At the r2SCAN+rVV10 level, the polar Pca2₁ phase of ZrO2 with 6.25 cat.% Sc and compensating vacancies on 1.56% of O sites ((001) film, +1% epitaxial strain, one Zr30Sc2O63 SQS supercell) (remark: not checked against measurements) shows a direction-averaged clamped-strain static permittivity of 25.8, an ε_zz^S (static, z along the film normal) of 28.0, an average high-frequency dielectric constant ε_∞ of 5.00, a static dielectric constant along the long a axis at fixed strain of 21.7, a constant-strain static dielectric constant, b-axis component of 27.8 and a static dielectric tensor component ε_33 at fixed strain, with 3 along the polar axis c of 28.0.
According to rev-vdW-DF2//r2SCAN+rVV10, dimethylbis(methylcyclopentadienyl)hafnium adsorbed on amorphous TiO2 with 4.1 OH per nm² (1.46 nm² cell) (remark: not checked against measurements; one patch of a glass that a learned potential made) has a molecular adsorption energy, E(surface + molecule) − E(surface) − E(molecule) of -1.04 eV.
At the B2GP-PLYP-D3(BJ)//ωB97X-D3(BJ) level, the gas-phase dissociative ionization e⁻ + Pd(hfac) → Pd + hfac⁺ (rearranged) + 2 e⁻ (hfac: hexafluoroacetylacetonato) (remark: not checked against measurements) shows a thermodynamic threshold (T = 0 K) of 13.06 eV.
At the r2SCAN+rVV10 level, regular Si–Si bond near the Si(001)/Si4O5N2 interface (1.0 Å into the Si from interface 1, total charge 0, reaction: among the atoms of Si-Si + HCl, a step that breaks Si-Si and Cl-H and forms Si-H, Si-Cl and Si-H) (remark: one path at one site in one model; not checked against measurements) shows an initial-state energy on the reaction path, measured from the bare neutral site and isolated HCl of -0.47 eV and an energy of the reaction-path end point relative to the neutral site and HCl at infinite separation of -0.25 eV.
According to PBE0-D3(BJ)//ωB97X-D3(BJ), gaseous Ir(OAc) (name: (acetato)iridium) (remark: not checked against measurements; a ground state's spin is unsure) has an IP_ad of 7.57 eV, a VEA of 1.24 eV, an adiabatic EA with rearrangement of the anion of 1.84 eV and a vertical detachment energy of the rearranged anion of 2.21 eV.
At the PBE0-D3(BJ) level, the gas-phase reaction Se(NHtBu)2 → Se(NH2)(NHtBu) + Me2C=CH2 (remark: not checked against measurements) shows a one-step enthalpic barrier at 298 K of 262.6 kJ/mol and an entropy of activation at 298 K and 1 bar (one step) of 7 J/(mol K).
According to CCSD(T)-corrected RPA+rSE//r2SCAN+rVV10, aniline adsorbed on β-Si3N4(0001) with 6.0 F and 6.0 NH per nm² (coverage 0.67 per nm², intact) (remark: not checked against measurements) has an adsorption energy (negative if bound) of -0.58 eV.
At the r2SCAN+rVV10 level, InCl3 adsorbed on Ru(0001), with a quarter layer of O in hcp hollows (2×2) (coverage 0.99 per nm², intact) (remark: partly dissociated, with a bond stretched by over 18%; at best metastable, as a reacted form is lower in r2SCAN+rVV10) shows a deformation energy of the substrate of 0.15 eV, a molecular deformation energy on adsorption of 2.52 eV, an interaction energy of adsorbate and substrate frozen in their adsorbed geometries of -5.83 eV, a nonlocal correlation contribution to the adsorption energy (dispersion) of -0.68 eV, a ZPE change on adsorption of 0.01 eV and a highest harmonic vibrational frequency of the adsorbate of 379 cm^-1.